compound, symmetry, case, method, remark, surface energy [J/m²]
tetragonal RuZn₃, I4/mmm, "(1 0 0) facet, 9.3 Å thick", DFT (PBEsol), -, 1.94
rhombohedral MgYSc₂Zn₄, R-3m, "(10-10) facet, 6.8 Å thick", SG4, doubtful: it includes the strain energy of another functional's geometry, 1.45
ZrNiCuSi2, I-4m2, "(100) surface, 7.4 Å film", r2SCAN+rVV10, -, 2.48
cubic W₃Cr, Fm-3m, "(1 1 0) facet, 6.5 Å thick", r2SCAN+rVV10, doubtful: it includes the strain energy of another functional's geometry, 3.88
AgTeI, C2/m, "(010) surface, 6.3 Å film", r2SCAN meta-GGA, doubtful: it includes the strain energy of another functional's geometry, 0.36
tetragonal Zr₃TiN₄, I4/mmm, "(1 0 0) facet, 4.5 Å thick", optB88-vdW, doubtful: it includes the strain energy of another functional's geometry, 1.70
α-WB, I4₁/amd, "(1 0 0) facet, 7.8 Å thick", DFT (PBEsol), -, 4.02
trigonal Mg₆Pd₂Zn, P-3m1, "(11-20) facet, 9.2 Å thick", r2SCAN+SOC, doubtful: it includes the strain energy of another functional's geometry, 0.90
tetragonal Sr₃CaZn₂, P4/mmm, "(1 1 0) facet, 8.2 Å thick", HSE12s, doubtful: it includes the strain energy of another functional's geometry, 0.47
triclinic SrCa₃Rh, P-1, "(0 0 1) facet, 7.0 Å thick", HSE06 hybrid DFT, doubtful: it includes the strain energy of another functional's geometry, 0.46
tetragonal CoNi₅, P4/mmm, "(1 0 1) facet, 9.5 Å thick", EAM (force field), -, 2.08
trigonal NiAl, P3m1, "(11-20) facet, 8.2 Å thick", DFT (PBEsol), -, 1.71
TiTa2Mo, Immm, "(010) surface, 4.6 Å film", MS-B86bl, doubtful: it includes the strain energy of another functional's geometry, 2.41
tetragonal Sc₃BC₃, P4/mmm, "(1 1 0) facet, 7.0 Å thick", PET-OMat-S (machine-learned potential), -, 1.10
HfV6Sn6, P6/mmm, "(10-11) surface, 8.3 Å film", optB88-vdW, doubtful: it includes the strain energy of another functional's geometry, 1.23
hexagonal Ba₄IrCuZn₂, P-6m2, "(11-20) facet, 6.6 Å thick", HSE06 hybrid DFT, doubtful: it includes the strain energy of another functional's geometry, 0.50
orthorhombic VCr, Cmmm, "(0 1 0) facet, 8.3 Å thick", DFT-LDA, doubtful: it includes the strain energy of another functional's geometry, 3.33
tetragonal LaFeIrSi₂, I-4m2, "(1 0 0) facet, 6.1 Å thick", DFT (PBEsol), doubtful, 2.05
tetragonal Ti₅AlSb₂, I4/mcm, "(1 0 1) facet, 6.9 Å thick", HISS, doubtful: it includes the strain energy of another functional's geometry, 1.77
hexagonal Nb₂Cu₃Al, P6₃/mmc, "(10-10) facet, 8.5 Å thick", HSE12s, doubtful: it includes the strain energy of another functional's geometry, 1.95
MnP-type NiSi, Pnma, "(0 0 1) facet, 5.5 Å thick", PET-OMat-S (machine-learned potential), -, 1.79
La3IrPd2Sn3, P-62m, "(10-10) surface, 13.1 Å film", DFT (PBEsol), -, 1.18
ZrTi2In5, I4/mmm, "(100) surface, 4.3 Å film", HSEsol, doubtful: it includes the strain energy of another functional's geometry, 1.46
trigonal TaWMo₂P₄, P3m1, "(11-20) facet, 8.1 Å thick", optB88-vdW, doubtful: it includes the strain energy of another functional's geometry, 2.58